Simulation summary

| Compound | Case | Theory | Remark | Shortest bond from adsorbate Ru to surface W [Å] |
|---|---|---|---|---|
| (benzene)(1,3-cyclohexadiene)ruthenium adsorbed on bare W(110) | coverage 0.88 per nm², intact | rev-vdW-DF2 | partly dissociated, with a bond stretched by over 18% | 2.63 |